Simulation summary

According to r2SCAN+U, Rb3PuF6 (C2, #5) has a 4p orbital population per Rb atom (occupied states) of 6.0, an occupied Rb 4p band center relative to the valence band maximum of -11.23 eV, a 6d orbital population per Pu atom (occupied states) of 1.0, an occupied Pu 6d band center relative to the valence band maximum of -5.54 eV, a 5f orbital population per Pu atom (occupied states) of 5.2 and an occupied Pu 5f band center relative to the valence band maximum of -0.45 eV.
According to r2SCAN+U, KCuCl2F (I4/mcm) has an average QTAIM atomic volume of K of 20.1 Å³, an average QTAIM atomic volume of Cu of 10.5 Å³, an average QTAIM atomic volume of Cl of 28.1 Å³ and an average QTAIM atomic volume of F of 14.5 Å³.
According to r2SCAN+U, EuFeTeO6 (P-31c, #163) has a mn* parallel to the (001) plane of 14 m0 and a me*[001] of 9.7 m0.
At the r2SCAN+rVV10 level, Ag3MnSe4 (I-42m, #121) shows a net spin moment of 0.3 μB/atom.
According to DFT-r2SCAN, Sr2MgCu (Amm2, #38) has an imaginary part of the interband dielectric function at 0.5 eV of 91, an imaginary part of the interband dielectric function at 0.75 eV of 47, an imaginary part of the interband dielectric function at 1 eV of 29, an imaginary part of the interband dielectric function at 1.25 eV of 15, an imaginary part of the interband dielectric function at 1.5 eV of 10 and an imaginary part of the interband dielectric function at 2 eV of 5.9.
At the r2SCAN+rVV10 level, AuBiSb (C2, #5) shows a reflectivity for light of wavelength 450 nm of 60 %, a reflectivity for light of wavelength 550 nm of 64 %, a reflectivity for light of wavelength 633 nm of 64 % and a reflectivity for light of wavelength 650 nm of 65 %.
At the DFT-r2SCAN level, Hf3GaC (Cmcm, #63) shows a N(EF) including spin-orbit coupling of 0.47 per eV per atom.
According to DFT-r2SCAN, SrRh2Ga (R-3m) has an imaginary part of the interband dielectric function at 3 eV of 7.6 and an imaginary part of the interband dielectric function at 5 eV of 5.5.
At the DFT-HSE06 level, Ra(OH)Cl·2H2O (P4/nmm, #129) shows a theoretical VBM–CBM gap of 6.3 eV.
According to DFT-r2SCAN, Fe5SiB2 (I4/mcm, #140) has a B–B nearest-neighbor distance of 1.84 Å, a closest Fe–B contact distance of 2.15 Å and a closest Fe–Si contact distance of 2.36 Å.
At the DFT-r2SCAN level, LaScPt2Ga2 (P-3m1, #164) shows a compression modulus of 111 GPa.
At the DFT-r2SCAN level, Li2CdGeBr6 (R3, #146) shows a r2SCAN-calculated gap in the absence of spin-orbit effects of 2.90 eV.